Q: What does transition-state theory on optB88-vdW//r2SCAN+rVV10 give for the reaction [C6H6N]* + HfCp2Cl2 → Cl* + [C6H6N]Hf(C5H5)2Cl (HfCp2Cl2 = dichlorobis(cyclopentadienyl)hafnium) at a full inhibitor layer of aniline (bound by aniline + OH* → C6H6N* + H2O; 4.2 per nm²) on OH-terminated amorphous HfO2 (6.7 OH nm⁻²) (10 Pa gas pressure, 1.19 nm² cell) (remark: not checked against measurements; one patch of a glass that a learned potential made; with estimated vibrations)?
A: The Arrhenius activation energy of the reaction from the adsorbed state (250 °C) is 2.11 eV, the log10 of the rate constant of the reaction from the adsorbed state in s⁻¹ (250 °C) is -6.9, the log10 of the reverse rate constant in s⁻¹ (250 °C) is -5.4, the Arrhenius activation energy of desorption of the gaseous product (250 °C) is 1.33 eV, the log10 of the rate constant of desorption of the gaseous product in s⁻¹ (250 °C) is 5.1 and the log10 of the reaction probability per collision (250 °C) is -17.0.

Task: estimate the transition-state theory on optB88-vdW//r2SCAN+rVV10 result for the reaction N-H* + Hf(MeCp)2Me2 → N-Hf(MeCp)2Me* + CH4 (Hf(MeCp)2Me2 = dimethylbis(methylcyclopentadienyl)hafnium) on a-Si3N4 with 4.3 NH2/nm² and 4.3 NH/nm² (10 Pa gas pressure, 2.33 nm² cell) (remark: r2SCAN+rVV10 missed its lab check on sticking probabilities; its edge-sharing tetrahedra may be unusually reactive; one patch of a glass that a learned potential made; the slab has a lower form).
Answer: Arrhenius activation energy of the reaction from the adsorbed state (250 °C) 0.95 eV, log10 of the rate constant of the reaction from the adsorbed state in s⁻¹ (250 °C) 1.6, log10 of the reverse rate constant in s⁻¹ (250 °C) -12.9 and log10 of the reaction probability per collision (250 °C) -7.7

Q: What does transition-state theory on HSE06-D3(BJ)//r2SCAN+rVV10 give for the reaction N-H* + MoOF4 → N-MoOF3* + HF on (3 NH2 + 1 NH3) per 4 top Al atoms on AlN(0001) (10 Pa gas pressure, 1.00 nm² cell) (remark: r2SCAN+rVV10 missed its lab check on sticking probabilities; an unconfirmed saddle; includes a surface proton's move; other bonds change too; the polar slab has an unscreened field; the saddle may be that of another motion; with estimated vibrations)?
A: The Arrhenius activation energy of the reaction from the adsorbed state (250 °C) is 0.69 eV and the log10 of the rate constant of the reaction from the adsorbed state in s⁻¹ (250 °C) is 7.9.

Task: estimate the transition-state theory on optB88-vdW//r2SCAN+rVV10 result for the reaction SiMe3(NMe2) → C5H14NSi* + H* (by C-H scission; SiMe3(NMe2) = (dimethylamino)trimethylsilane) on bare Cu(111) surface (10 Pa gas pressure, 0.88 nm² cell) (remark: r2SCAN+rVV10 missed its lab check on sticking probabilities).
Answer: Arrhenius activation energy of the reaction from the adsorbed state (250 °C) 0.82 eV, log10 of the rate constant of the reaction from the adsorbed state in s⁻¹ (250 °C) 5.4, log10 of the reverse rate constant in s⁻¹ (250 °C) 9.6 and log10 of the reaction probability per collision (250 °C) -5.6

Q: What does transition-state theory on HSE06-D3(BJ)//r2SCAN+rVV10 give for the reaction [C2H5S]* + MoCl5 → Cl* + [C2H5S]MoCl4 at a full inhibitor layer of ethanethiol (bound by EtSH + OH* → C2H5S* + H2O; 4.5 per nm²) on OH-terminated amorphous Al2O3 (7.2 OH nm⁻²) (10 Pa gas pressure, 1.11 nm² cell) (remark: not checked against measurements; from a constrained structure, not a true saddle; one patch of a glass that a learned potential made; the slab has a lower form; with estimated vibrations)?
A: The Arrhenius activation energy of the reaction from the adsorbed state (400 °C) is 0.41 eV, the log10 of the rate constant of the reaction from the adsorbed state in s⁻¹ (400 °C) is 10.1, the log10 of the reverse rate constant in s⁻¹ (400 °C) is 10.3 and the log10 of the reaction probability per collision (400 °C) is -0.4.

Q: What does transition-state theory on rev-vdW-DF2//r2SCAN+rVV10 give for the reaction HfCp(OMe)3 → C8H13HfO3* + H* (by C-H scission; HfCp(OMe)3 = (cyclopentadienyl)trimethoxohafnium) at a full inhibitor layer of aniline (bound by aniline → C6H6N* + ½ H2; 2.0 per nm²) on bare W(110) surface (10 Pa gas pressure, 1.48 nm² cell) (remark: not checked against measurements; with estimated vibrations)?
A: The Arrhenius activation energy of the reaction from the adsorbed state (250 °C) is 0.33 eV, the log10 of the rate constant of the reaction from the adsorbed state in s⁻¹ (250 °C) is 3.9, the log10 of the reverse rate constant in s⁻¹ (250 °C) is 6.2 and the log10 of the reaction probability per collision (250 °C) is -6.7.

Task: estimate the transition-state theory on r2SCAN+rVV10 result for the reaction O-H* + MoO2Cl2 → O-MoO2Cl* + HCl at a full inhibitor layer of (dimethylamino)trimethylsilane (bound by SiMe3(NMe2) + H* → SiC3H9* + C2H7N; 3.4 per nm²), less one molecule per cell, on (2×1)-reconstructed Si(100) with each dimer capped by one OH and one H (OH groups all on the same side of the row) (10 Pa gas pressure, 1.18 nm² cell) (remark: not checked against measurements; an unconfirmed saddle; with estimated vibrations).
Answer: Arrhenius activation energy of the reaction from the adsorbed state (400 °C) 0.90 eV, log10 of the prefactor of the reaction from the adsorbed state in s⁻¹ (400 °C) 13.2, log10 of the rate constant of the reaction from the adsorbed state in s⁻¹ (400 °C) 6.5 and log10 of the reaction probability per collision (400 °C) -5.5

Task: estimate the transition-state theory on rev-vdW-DF2//r2SCAN+rVV10 result for the reaction O-H* + Ru(EtCp)2 → O-Ru(EtCp)* + EtCpH (Ru(EtCp)2 = bis(ethylcyclopentadienyl)ruthenium) at a full inhibitor layer of (dimethylamino)trimethylsilane (bound by SiMe3(NMe2) + H* → SiC3H9* + C2H7N; 3.4 per nm²), less one molecule per cell, on amorphous InGaZnO4 with 6.9 OH per nm² (1.16 nm² cell, gas at 10 Pa) (remark: not checked against measurements; one patch of a glass that a learned potential made; the slab has a lower form; with estimated vibrations).
Answer: Arrhenius activation energy of the reaction from the adsorbed state (250 °C) 4.16 eV, log10 of the rate constant of the reaction from the adsorbed state in s⁻¹ (250 °C) -27.4, log10 of the reverse rate constant in s⁻¹ (250 °C) 1.5 and log10 of the reaction probability per collision (250 °C) -40.1

Task: estimate the transition-state theory on rev-vdW-DF2//r2SCAN+rVV10 result for the reaction [C4H9S]* + WF6 → F* + [C4H9S]WF5 at a full inhibitor layer of butanethiol (bound by BuSH → C4H9S* + ½ H2; 5.6 per nm²) on bare (100) face of TiN (10 Pa gas pressure, 1.78 nm² cell) (remark: not checked against measurements; from a constrained structure, not a true saddle; its electronic state is in doubt; the constraint may raise the top; the reference layer relaxed to a lower form; the top may be a constrained point on the way into the layer; with estimated vibrations).
Answer: Arrhenius activation energy of the reaction from the adsorbed state (400 °C) 1.99 eV and log10 of the rate constant of the reaction from the adsorbed state in s⁻¹ (400 °C) -4.0

Q: What does transition-state theory on rev-vdW-DF2//r2SCAN+rVV10 give for the reaction Hf(NMe2)4 → C8H23HfN4* + H* (by C-H scission; Hf(NMe2)4 = tetrakis(dimethylamido)hafnium) at a full inhibitor layer of 1-hexyne (bound by BuCCH → C6H9* + ½ H2; 6.3 per nm²), less one molecule per cell, on bare Ru(0001) surface (10 Pa gas pressure, 1.57 nm² cell) (remark: not checked against measurements; from a constrained structure, not a true saddle; with estimated vibrations)?
A: The Arrhenius activation energy of the reaction from the adsorbed state (250 °C) is 4.14 eV, the log10 of the rate constant of the reaction from the adsorbed state in s⁻¹ (250 °C) is -31.3 and the log10 of the reaction probability per collision (250 °C) is -46.5.

Q: What does transition-state theory on r2SCAN+rVV10 give for the reaction BuPO3H2 → O2P(OH)Bu* + H* (by O-H scission; BuPO3H2 = butylphosphonic acid) on bare Mo(110) surface (10 Pa gas pressure, 1.12 nm² cell) (remark: this method missed its lab check on sticking probabilities)?
A: The Arrhenius activation energy of the reaction from the adsorbed state (250 °C) is 0.02 eV, the log10 of the prefactor of the reaction from the adsorbed state in s⁻¹ (250 °C) is 12.9, the log10 of the rate constant of the reaction from the adsorbed state in s⁻¹ (250 °C) is 12.6, the log10 of the reverse rate constant in s⁻¹ (250 °C) is -5.2 and the log10 of the reaction probability per collision (250 °C) is 0.0.

Q: What does transition-state theory on r2SCAN+rVV10 give for the reaction aniline → NHPh* + H* (by N-H scission, opening one of the surface's Si-O bonds) on amorphous SiO2 functionalized with 4.1 Si-CH3 groups per square nanometer (10 Pa gas pressure, 1.45 nm² cell) (remark: this method missed its lab check on sticking probabilities; may include the release of crowding strain; one patch of a glass that a learned potential made; the saddle covers only part of the step; the slab may have a lower form)?
A: The Arrhenius activation energy of the reaction from the adsorbed state (250 °C) is 1.18 eV, the log10 of the prefactor of the reaction from the adsorbed state in s⁻¹ (250 °C) is 11.6, the log10 of the rate constant of the reaction from the adsorbed state in s⁻¹ (250 °C) is 0.2, the log10 of the reverse rate constant in s⁻¹ (250 °C) is 4.6 and the log10 of the forward rate per site in s⁻¹, ignoring the reverse reaction (250 °C) is -5.4.